Simulation summary

MAX-phase CGaV2, +2.4% biaxial strain in the (10-10) plane
functional: HSEsol
computed E_g: 0.00 eV

monoclinic GeS4Te (P2/m)
functional: LDA
remark: doubtful: the gap is so narrow that the bands may be crossed or inverted
computed minimum vertical band gap: 0.390 eV

HfTiNbGe (P4mm)
functional: r²SCAN+SOC
E_form: -0.38 eV per atom

CoPdAu2In (P3m1), -2% uniaxial strain along [0001]
functional: HISS
total magnetic moment per atom: 0.00 μB per atom

Pb2SiC (R3m)
functional: r²SCAN+SOC
V/N: 22.0 Å³ per atom

cubic Ba2PbUO6 (barium lead uranium oxide) (Fm-3m)
functional: PBEsol+SOC
computed E_g: 0.94 eV

monoclinic ordered Sn0.5Ge0.5Se (Pm), -0.75% uniaxial strain along [010]
functional: r²SCAN+rVV10
first-shell Se bond distance (max.): 2.789 Å
average lateral strain: 0.381 %

orthorhombic intermetallic CsRbAgBi (Ama2)
functional: PET-MAD-S 1.6 (machine-learned potential)
V/N: 41.9 Å³ per atom

TaFeP (Pnma)
functional: GGA-PBEsol
V/N: 12.4 Å³ per atom

monoclinic ordered Mg0.5Zn0.5O (Pm)
functional: LDA
remark: doubtful: the cell isn't fully relaxed
V/N: 11.6 Å³ per atom

tetragonal CClN (I4mm)
functional: r²SCAN
remark: doubtful
hole effective mass m_h* harmonically averaged over directions: 1.831 m_e

orthorhombic Mn2N (manganese nitride) (Pbcn), spins ferromagnetic
functional: optB88-vdW
total magnetic moment per atom: 1.16 μB per atom

rhombohedral Al4InNP4 (R3m)
functional: GGA-PBEsol
E_form: -0.44 eV per atom

orthorhombic Ag2AsCs4P (Amm2), +0.8% biaxial strain in the (100) plane
functional: HSE
V/N: 37.0 Å³ per atom

tetragonal CaPt2GaSi (calcium platinum gallium silicide) (P4/nmm)
functional: GGA-PBEsol
lowest q = 0 optical phonon frequency ν_opt (minus sign if imaginary): 54.03 cm⁻¹

rock-salt HfC (Fm-3m)
functional: SCAN
N(E) within ~0.2 eV of E_F: 0.123 states/eV per atom

tetragonal Ga2Te3 (gallium telluride) (I41md)
functional: vdW-DF2
remark: doubtful
conduction-band effective mass: 0.41 m_e
observed: Ga2Te3 (α, cubic, F-43m): electron mass 0.39 m_e

La3Fe2Ge2 (Immm)
functional: r²SCAN
V/N: 23.3 Å³ per atom

Nb3Fe8Zn (P3m1)
functional: GGA-PBEsol
remark: not the ground state
total magnetic moment per atom: 0.52 μB per atom

tetragonal intermetallic NbMnPd6 (P4/mmm), at 10 GPa
functional: GGA-PBEsol
V/N: 14.0 Å³ per atom

hexagonal ordered Ba0.5Sr0.5O (P-6m2), +1% uniaxial strain along [11-20]
functional: rigid-ion Morse (force field)
strain energy E_s: 0.379 meV/atom
applied uniaxial stress (σ > 0 for tension): 0.643 GPa

orthorhombic InGa2Al4P7 (indium gallium aluminum phosphide) (Imm2)
functional: r²SCAN
hole effective mass m_h* harmonically averaged over directions: 0.369 m_e

tetragonal AuBr4Cl2CuRb2 (I4/mmm), at 0.5 GPa
functional: GGA-PBEsol
computed minimum vertical band gap: 0.327 eV

monoclinic BiSbSnTe4 (P21/m), on the lattice of GeBiSbTe4
functional: optB86b-vdW
computed minimum vertical band gap: 0.273 eV